At the r²SCAN level, gold at the platinum position (next to 8 Co and 4 Mn) in Co$_3$Mn$_3$Pt$_2$ [P4mm] (25% Au doping) (remark: not the ground state) shows a density of states within about 0.4 eV of the Fermi level of 0.608 states/eV per atom, a spin polarisation near the Fermi level of -50.15 %, a net spin moment of the cell of 35.97 μB and a largest spin moment on one atom of 3.884 μB.

At the revTPSS level, I substituting for Se (site 1 of 3) in NbMoSSe3 [P3m1] (1 in 12) shows a density of states within about 0.4 eV of the Fermi level of 0.349 states/eV per atom.

According to GGA-PBE, C$_6$Ta$_5$Ti [Cmmm] (remark: doubtful) has a density of states within about 0.4 eV of the Fermi level of 0.303 states/eV per atom.

According to GGA-PBEsol, boron at the oxygen position (4-fold site) in FKNb$_4$O$_5$ [P4/mmm] (1-in-15 replacement) has a density of states within about 0.4 eV of the Fermi level of 0.335 states/eV per atom.

According to rev-vdW-DF2, a neutral molybdenum-on-aluminum antisite defect (next to 8 Al, 1 Mo and 3 Ti) in Al$_6$MoTi [C2/m] (24-atom supercell) has a density of states within about 0.4 eV of the Fermi level of 0.452 states/eV per atom.

According to vdW-DF2, AlCNbTi [P-3m1] has a density of states within about 0.4 eV of the Fermi level of 0.368 states/eV per atom.

According to GGA-PBEsol, CHfNZr [R3m] has a density of states within about 0.4 eV of the Fermi level of 0.231 states/eV per atom.

According to vdW-DF-cx, Mo$_3$S$_8$Ta [P-6m2] (remark: doubtful) has a density of states within about 0.4 eV of the Fermi level of 0.174 states/eV per atom.

At the DFT-LDA level, LaRhSi$_3$ [I4mm] (remark: doubtful: the average over energy may be far from the value at the Fermi level itself, and can even change the other way) shows a density of states within about 0.4 eV of the Fermi level of 0.335 states/eV per atom.

At the DFT-LDA level, Ge$_4$Sn [C2/m] shows a density of states within about 0.4 eV of the Fermi level of 0.061 states/eV per atom.

According to GGA-PBEsol, nitrogen at the sulfur position in pyrite-type osmium disulfide (1-in-32 replacement) (remark: doubtful) has a density of states within about 0.4 eV of the Fermi level of 0.164 states/eV per atom.

At the DFT-LDA level, HfN$_5$TiZr$_3$ [R3m] shows a density of states within about 0.4 eV of the Fermi level of 0.331 states/eV per atom.

At the GGA-PBEsol level, Ga substituting for In in CaIn2 [P63/mmc] (under -2.4% of biaxial strain in the (0001) plane, 6.25% Ga) (remark: doubtful: the k-mesh, or the interpolation on it, may be too coarse) shows a density of states within about 0.4 eV of the Fermi level of 0.150 states/eV per atom.

At the rSCAN level, iodine at the sulfur position (site 3 of 3) in Pd$_4$S$_5$Se$_3$ [R3] (20% I doping) shows a density of states within about 0.4 eV of the Fermi level of 0.588 states/eV per atom.

According to DFT-LDA, indium at the niobium position (site 2 of 2) in MoNb$_2$S$_8$W [Pmm2] (1-in-4 replacement) (remark: doubtful: the cells may differ in a second way, such as a distortion that only some of them made, so their differences needn't come from the stated change) has a density of states within about 0.4 eV of the Fermi level of 0.297 states/eV per atom.

At the GGA-PBE level, Al$_2$BaP$_2$ [P6$_3$/mmc] shows a density of states within about 0.4 eV of the Fermi level of 0.103 states/eV per atom.

According to optB88-vdW, Sn substituting for Al in MgAl [R-3m] (1 in 16) has a density of states within about 0.4 eV of the Fermi level of 0.430 states/eV per atom.

At the GGA-PBEsol level, GaInPSb [R3m] shows a density of states within about 0.4 eV of the Fermi level of 0.158 states/eV per atom.

According to MS2, NbO$_6$RuSr$_2$ [I4/m] has a density of states within about 0.4 eV of the Fermi level of 0.256 states/eV per atom, a spin polarisation near the Fermi level of -75.47 % and a largest spin moment on one atom of 0.785 μB.

According to PBE+D3(BJ), bromine at the tellurium position in 1T-rhodium ditelluride [P-3m1] (1-in-18 replacement) has a density of states within about 0.4 eV of the Fermi level of 0.473 states/eV per atom.

At the SCAN level, Ca2CrReO6 [Fm-3m] (remark: doubtful) shows a density of states within about 0.4 eV of the Fermi level of 0.211 states/eV per atom, a spin polarisation near the Fermi level of -99.90 % and a largest spin moment on one atom of 2.559 μB.

According to GGA-PBEsol, a neutral Pt vacancy in PtCuAl2 [P4/mmm] (32-atom cell) has a density of states within about 0.4 eV of the Fermi level of 0.261 states/eV per atom.

At the SCAN level, Cd [Fm-3m] (remark: doubtful) shows a density of states within about 0.4 eV of the Fermi level of 0.364 states/eV per atom.

At the DFT-LDA level, SeTeZr [P3m1] shows a density of states within about 0.4 eV of the Fermi level of 0.268 states/eV per atom.

At the r²SCAN level, gallium at the zinc position (next to 3 Sn and 7 Zn) in SnZn$_3$ [Pmmn] (16.7% Ga doping) (remark: doubtful: the cells may differ in a second way, such as a distortion that only some of them made, so their differences needn't come from the stated change) shows a density of states within about 0.4 eV of the Fermi level of 0.342 states/eV per atom.

According to GGA-PBEsol, lead at the tin position in CoMnSn$_2$ [Fm-3m] (25% Pb doping) (remark: not the ground state; doubtful) has a density of states within about 0.4 eV of the Fermi level of 1.013 states/eV per atom and a largest spin moment on one atom of 3.019 μB.

According to GGA-PBE, a neutral vacant rhodium site in L12 Rh$_3$Ti (32-atom supercell) has a density of states within about 0.4 eV of the Fermi level of 0.937 states/eV per atom.

According to DFT-LDA, P substituting for S in TiSeS [P-3m1] (1 in 8) has a density of states within about 0.4 eV of the Fermi level of 0.296 states/eV per atom.

At the optB86b-vdW level, copper at the gold position in beta-AuTi$_3$ [Pm-3n] (1-in-8 replacement) shows a density of states within about 0.4 eV of the Fermi level of 1.170 states/eV per atom.

According to GGA-PBEsol, boron at the carbon position (next to 1 Nb, 3 Ta and 2 Ti) in C$_4$NbTa$_2$Ti [P2/m] (6.25% B doping) has a density of states within about 0.4 eV of the Fermi level of 0.318 states/eV per atom.

At the PBE+D3(BJ) level, MoTe$_4$W [Pm] shows a density of states within about 0.4 eV of the Fermi level of 0.332 states/eV per atom.

At the GGA-PBE level, Ni$_3$PtSi$_4$ [Pm] shows a density of states within about 0.4 eV of the Fermi level of 0.283 states/eV per atom.